Within DFT-PBEsol, Ba2 O8 Pb4 Ti1 (I4/mmm, tetragonal) is found to have a me* of 0.38 m_0.

Pt1 Ti3 (Cmcm, orthorhombic) was studied in DFT-PBEsol, where its lowest zone-center optical phonon frequency (negative if imaginary) equals 63.87 cm⁻¹.

Within DFT-PBEsol, Au3 Ga1 Mn1 (P2_1/m, monoclinic) (spins ferromagnetic) is found to have a net spin moment of 0.81 Bohr magnetons per atom.

Within DFT-PBEsol, Co1 Fe3 Pd4 (C2/m, monoclinic) is found to have a cell volume per atom of 13.1 Å³/atom.

CdSbO2F (P21/m) (-1% uniaxial strain along [010]) was studied in rev-vdW-DF2, where its cell volume per atom equals 15.7 Å³/atom.

Within WC, Al3 Ga1 N2 P2 (P3m1, trigonal) (remark: doubtful: it includes the strain energy of another functional's geometry) is found to have a formation enthalpy of -0.60 eV/atom.

Within DFT-PBEsol, RbLiPtF6 (P312) is found to have a second-order elastic constant C33 of 42.98 GPa, a second-order elastic constant C44 of 13.28 GPa, a Hill-averaged Poisson ratio of 0.311, a polycrystalline longitudinal elastic wave velocity vl of 3.046 km/s, a S-wave velocity of the polycrystalline material of 1.596 km/s and a Debye temperature from elastic constants of 208.5 K.

Within mBJ, Al1 La1 O5 Ti1 (C2/c, monoclinic) (+1.5% biaxial strain in the (001) plane) is found to have a calculated minimum direct band gap of 4.053 eV.

Within DFT-PBEsol, Cu1 O6 Sn2 Zn1 (R3, rhombohedral) is found to have a formation enthalpy of -1.40 eV/atom.

Within DFT-HSE06, Al5 Ni2 Ta1 (I4/mmm, tetragonal) is found to have a density of states within about 0.2 eV of the Fermi energy of 0.201 states/eV per atom.

Al5 Ga1 In1 P7 (R3m, rhombohedral) (+2% biaxial strain in the (0001) plane) was studied in DFT-r2SCAN, where its reciprocal of the direction-averaged inverse hole effective mass equals 0.415 m_0, its energy relative to the unstrained structure equals 9.779 meV/atom and its average of the two in-plane principal stresses (tension taken as positive) equals 3.588 GPa.

Within DFT-HSE06, Br1 F2 Na1 (R-3m, rhombohedral) (-2.4% biaxial strain in the (0001) plane) is found to have a calculated band gap of 3.05 eV.

Ag3 Au1 O6 (P1, triclinic) was studied in vdW-DF2, where its formation enthalpy equals -0.28 eV/atom.

Within DFT (LDA), Mo2 Nb1 Se2 Te4 (P3m1, trigonal) is found to have a formation enthalpy of -0.50 eV/atom.

Within DFT-PBEsol, Sr2Cu3O5 (Immm) (-1.5% biaxial strain in the (001) plane) is found to have a density of states within about 0.2 eV of the Fermi energy of 0.480 states/eV per atom and an average of the two in-plane principal stresses (tension taken as positive) of -3.162 GPa.

Within DFT-r2SCAN, Ba7 N2 Sb3 (I4/mmm, tetragonal) (at 1.5 GPa) is found to have a ΔV/V0 of -3.647 %.